DFT results

transition-state theory on PBEsol with r2SCAN+rVV10's prefactor run on a single Ir adatom at a B step (with a triangular microfacet) of Ag(111) (remark: the same calculation in r2SCAN+rVV10 missed its lab check on barriers; the adatom is metastable, as it's lower once it enters or rearranges the surface; functionals disagree on its spin) finished: rate constant k(25 °C) per path for descent of the step by hopping = 0.00015 s⁻¹, rate constant k(100 °C) per path for descent of the step by hopping = 0.26 s⁻¹, rate constant k(250 °C) per path for descent of the step by hopping = 1300 s⁻¹, rate constant k(400 °C) per path for descent of the step by hopping = 140000 s⁻¹
HSE06 ΔSCF on r2SCAN+rVV10 geometries run on amorphous SiO2 with 4.1 F atoms/nm², N atom (bonded to 2 C and Hf; N-C 1.44 to 1.46 Å, N-Hf 2.03 Å) of intact adsorbed HfCp(NMe2)3, adsorbed at a surface density of 0.69 × 10¹⁴ per cm² (remark: not checked against measurements; one small patch, and a learned potential made the glass; the surface is metastable, as it has a lower form) finished: core-level N 1s binding-energy shift relative to N bonded to 2 C and Hf in gaseous HfCp(NMe2)3, a mean over 3 such atoms = 0.69 eV
PBEsol run on grain-boundary diffusion of Mo along the Σ11 (113)[1-10] symmetric tilt boundary of fcc Rh (remark: the same calculation in r2SCAN missed its lab check) finished: total activation energy for diffusion along [1-10] = 2.72 eV, total activation energy for diffusion along [33-2] = 3.72 eV, activation energy difference relative to bulk diffusion, along the easiest direction = -1.51 eV, Q_gb − Q_v + E_seg (minimum over directions, E_seg < 0 for segregation) = -1.52 eV
r2SCAN+rVV10 run on trifluoroacetylacetone (enol) adsorbed on bare monoclinic HfO2(-111), 0.76 intact molecules per nm² (remark: at best metastable, as a reacted form is lower in r2SCAN+rVV10) finished: net Bader charge of the adsorbate = -0.17 e, vacuum level shift ΔE_vac due to adsorption = -0.30 eV
PBEsol on r2SCAN geometries run on Mg at an W site in a-W50Si20N30, sample mean, one value per site (remark: not checked against measurements; a learned potential made the glass; only 2 sites gave a value; sites were chosen for an easy hop of the host's atom) finished: binding energy to a neighboring W vacancy (positive = attractive) = 0.31 eV, ΔQ relative to W self-diffusion (ΔE_m − E_b, vacancy mechanism, E_b > 0 for attraction) = -1.94 eV
HSE06 run on V_O near the amorphous-Al2O3/ZnO(11-20) interface, a-Al2O3, distance to interface 1: 3.1 Å, site coordination: 4 Al, E_F = E_VBM(ZnO), reference: O2 molecule (remark: one site in one model; a lower structure may be missing; not checked against measurements) finished: ΔH_f (q = +2) = -1.94 eV
transition-state theory on RPBE with r2SCAN+rVV10's prefactor run on single Pt atom adsorbed on Au(100) (remark: the same calculation in r2SCAN+rVV10 missed its lab check on barriers; the prefactor is assumed, and may be tenfold off) finished: exchange rate per path with a surface atom at 25 °C = 1.3e+10 s⁻¹, exchange rate per path with a surface atom at 100 °C = 3.7e+10 s⁻¹
r2SCAN on HSE06 geometries run on β-Ga2O3 (C2/m, No. 12), Li_Ga defect, charge 0, spin 1, on the Ga site with 4 O at a mean 1.84 Å, about C1 symmetry, nucleus: Li with 4 O at 1.81 to 1.97 Å, part of the defect, 1.97 Å from the atom with the most spin finished: ⁷Li Fermi contact coupling A_iso = -3.20 MHz, axial component b of the ⁷Li hyperfine tensor (A∥ = A_iso + 2b) = -1.32 MHz, ⁷Li quadrupolar coupling constant C_Q = 0.17 MHz, net spin within the atom's Voronoi cell = -0.007 electrons
r2SCAN-D4/SMD//B3LYP-D4 run on wet-etch step in which aqueous HF2⁻ breaks the Si-Ge bond of the SiGe cluster model SiF3-Ge(SiH3)3, 1 M etchant, 3 more waters treated explicitly, associative channel (remark: this method missed its lab check; the change with temperature is unreliable; the vibrations don't confirm a saddle; ωB97M-V's barriers for Ge and SiGe are far above those from measured etch rates) finished: log10 k (Eyring, per bond, k in s⁻¹, 80 °C, 1 M etchant) = 8.4
optB88-vdW//rev-vdW-DF2 run on reaction Ni(acac)2(g) + 1/2 (CH3)3CNH2(g) → Ni(s) + 2 Hacac(g) + 3/4 C2H4(g) + 1/2 HCN(g), Hacac: acetylacetone (enol), acac: acetylacetonate (remark: this method missed its lab check, putting depositions too far uphill) finished: reaction energy (electronic) = 1.65 eV, Gibbs reaction energy at 200 °C, all gases at 1 bar each = -0.01 eV, Gibbs reaction energy at 300 °C, all gases at 1 bar each = -0.32 eV, Gibbs reaction energy at 400 °C, all gases at 1 bar each = -0.62 eV
r2SCAN on r2SCAN+rVV10 geometries run on Si(100)-(2×1):H,OH with one of each on every dimer and all OH along the same edge of the row, F atom (bonded to Ta; F-Ta 1.90 Å; one of 4 alike) of intact adsorbed TaF5, adsorbed at a surface density of 0.85 × 10¹⁴ per cm² (remark: the surface is metastable, as it has a lower form) finished: net Bader charge of the fluorine atom in the ground state = -0.69 e, Q_Bader of F (final state, incl. core-hole charge) = 0.03 e, Bader electron gain ΔN of the adsorbate in response to core ionization (overestimates the transferred charge) = 0.09, initial-state F 1s CLS range over like atoms (max − min) = 0.14 eV
HSE06 run on θ-Al2O3 (C2/m), Si on Al's site next to Si on Al's site, in its lowest form at each charge (remark: not checked against measurements) finished: formation enthalpy change ΔH_f of the defect (q = -2, E_F = E_VBM) at -1.5% hydrostatic volumetric strain = 297 meV, formation enthalpy change ΔH_f of the defect (q = -2, E_F = E_VBM) at +1.5% hydrostatic volumetric strain = -294 meV, change in defect formation energy at -2% biaxial strain in the (001) plane for charge state -2, with the Fermi level at the VBM = 372 meV, change in defect formation energy at +2% biaxial strain in the (001) plane for charge state -2, with the Fermi level at the VBM = -353 meV, formation energy relative to the unstrained crystal at -1% strain under [100] uniaxial stress, charge -2, Fermi energy at the valence band edge = 68 meV, formation energy relative to the unstrained crystal at +1% strain under [100] uniaxial stress, charge -2, Fermi energy at the valence band edge = -64 meV
r2SCAN run on hexagonal La2O3 (P-3m1, No. 164), Al_La–O_i pair, q = -2 (remark: such values missed their lab check) finished: mean initial-state O 1s binding energy shift of 2 atoms at 4.2 Å from the defect centre, relative to the pristine crystal = -0.23 eV, O 1s initial-state CLS (binding-energy scale, perfect-crystal reference) of one atom at a distance of 5.5 Å from the defect centre = -0.43 eV
r2SCAN ΔSCF on r2SCAN+rVV10 geometries run on amorphous InGaZnO4 surface at a coverage of 6.9 OH per nm², surface Ga atom (bonded to 3 O, and to N of the adsorbate; 1.4 Å below the adsorbate-free surface's top heavy atom) beside the adsorbed product of the step O-H* + O-Zr(C5H5)(NMe2)2* → (O)2Zr(C5H5)(NMe2)* + HNMe2 (earlier: ZrCp(NMe2)3 binds at O-H and loses NMe2 as HNMe2), adsorbed at a surface density of 0.86 × 10¹⁴ per cm² (remark: its lab check passed, but had no case like this; one small patch, and a learned potential made the glass; the surface is metastable, as it has a lower form; its calibration, in a metal, may not carry over; the product may have lower forms) finished: binding energy E_b of the gallium 2p3/2 level with respect to the vacuum level of the surface without adsorbates (calibrated to one measured line) = 1122.72 eV
optB88-vdW on rev-vdW-DF2 geometries run on bare (101) surface of anatase TiO2, ordered monolayer of the thiol C6H5F9S (R-SH → RS* + H*, R = 1H,1H,2H,2H-perfluorohexyl, H* on a surface anion), coverage 2.58 molecules nm⁻², 1 per surface cell (remark: not checked against measurements; protons moved, so the layer isn't quite the equation's product) finished: grafting energy per molecule from the vapour onto the ungrafted surface (favourable when negative) = -1.61 eV
HSE06 ΔSCF on r2SCAN+rVV10 geometries run on clean Si0.5Ge0.5(100)-p(2×2) with buckled dimers, C atom (bonded to 2 H, C and Zn; one of 2 alike) of intact adsorbed ZnEt2, adsorbed at a surface density of 0.82 × 10¹⁴ per cm² (remark: its lab check passed, but had no case like this; one random arrangement of the alloy; at best metastable, as a reacted form is lower) finished: binding energy E_b of the carbon 1s level with respect to the vacuum level of the surface without adsorbates (calibrated to one measured line) = 287.83 eV
PBEsol on HSE06 geometries run on HfZrO4 (Pc, No. 7), Ga_Hf–N_O pair, polar orthorhombic phase, Hf and Zr in alternate (001) planes, charge -1, spin 1/2, on the O site with 2 Hf and 1 Zr at a mean 2.11 Å, about C1 symmetry, nucleus: N with 1 Ga at 1.95 Å, 1 Hf at 2.22 Å and 1 Zr at 2.25 Å, part of the defect and with the most spin (remark: this charge is never the stable one) finished: ¹⁴N Fermi contact hyperfine constant = 19.5 MHz, ¹⁴N anisotropic hyperfine constant b (A∥ = a + 2b) = 35.0 MHz, C_Q(¹⁴N) = 4.90 MHz, net spin within the atom's Voronoi cell = 0.801 electrons
r2SCAN+rVV10 run on pristine (11-20) facet of AlN, reaction AsH3(g) → AsH2* + H* (dissociative adsorption; AsH2 goes to the Al atom and H to the N atom) at two bonded surface atoms (bare Al and bare N), periodic cell with a 1.07 nm² cross section finished: ZPE(TS) − ZPE(adsorbed reactants) = -0.11 eV, zero-point energy correction to the transition-state energy relative to the separated reactants = -0.04 eV, zero-point correction to the adsorption energy of the unreacted molecule = 0.07 eV, ΔZPE_rxn (separated reactants → product) = 0.12 eV
r2SCAN on HSE06 geometries run on HfSiO4 (I4_1/amd, No. 141), Mn_Hf defect, charge -1, spin 2, about C2v symmetry, nucleus: O with 1 Si at 1.64 Å, 1 Mn at 1.97 Å and 1 Hf at 2.28 Å, 1.97 Å from the atom with the most spin, mean of 2 alike (remark: the sign means little, as η is near 1) finished: ¹⁷O quadrupolar coupling constant C_Q = -4.41 MHz
RPBE//rev-vdW-DF2 run on CF2O(a) → CF2(a) + O(a) on the Ir(100) facet finished: transition-state energy relative to the gas-phase reactant = 0.78 eV
RPBE on rescaled PBEsol geometries run on Ru (P6_3/mmc, No. 194), Mn impurity on the (0001) surface, (01-19) vicinal, no reconstruction, terraces averaging 10.5 Å in width separated by alternating A- and B-type steps, for the close-packed A-step with a square microfacet, coverage of one Mn per 8.1 Å of step, with respect to Mn replacing a first-layer Ru atom in the middle of the terrace (remark: not checked against measurements; a single point with large forces left, so relaxing it would change the energy) finished: relative energy of the solute on a step-edge Ru lattice site = -0.21 eV, site energy for substitution of a top-layer Ru atom at the foot of the step = 0.11 eV, site energy E_site as an adatom attached to the step edge (bulk reference for the extra host Ru atom) = -0.18 eV, site energy of the solute adsorbed on the terrace, with a bulk reservoir for the extra ruthenium atom = 0.68 eV
HSE06 on r2SCAN geometries run on a-InGaZnO (In:Ga:Zn = 1:3:6), O atom (bonded to 1 Ga and 3 Zn; 3.73 Å from the defect) at interstitial H (charge -1; as a hydroxyl; nearest metals Zn at 2.6 Å, Zn at 2.7 Å, Zn at 2.9 Å, Ga at 3.0 Å and In at 3.2 Å) (remark: such values missed their lab check; a learned potential made the glass; it may ionize in a larger cell; metals trap two of the electrons, and in HSE06 such forms are almost never as stable as charge +1) finished: NQCC C_Q for ¹⁷O = 3.22 MHz
r2SCAN+rVV10 run on 2×1-reconstructed clean Ge(001), reaction SbH3(g) → SbH2* + H* (dissociative adsorption) at the two atoms of one dimer (bare Ge and bare Ge), 2.56 nm² slab cell finished: transition-state interatomic distance of the Sb–Ge bond made in the reaction = 2.66 Å, transition-state interatomic distance of the H–Ge bond made in the reaction = 2.09 Å, TS bond length of the Sb–H bond that is cleaved = 1.86 Å, lower bound on the imaginary vibrational wavenumber of the transition state = 751 cm^-1
rev-vdW-DF2 run on outward diffusion of C at the Al-terminated Al3Ta(110) surface, 1.4 C atoms/nm², from its most stable site 2.15 to 5 Å deep to that up to 2.15 Å deep (remark: not checked against measurements; a whole plane shifted sideways, so it may depend on the slab's size; a lower route may have been missed) finished: E_a (overall, without ZPE) = 2.16 eV, ZPE(TS) − ZPE(IS) = -0.04 eV, pre-exp. factor (300 °C) = 1e+13 s⁻¹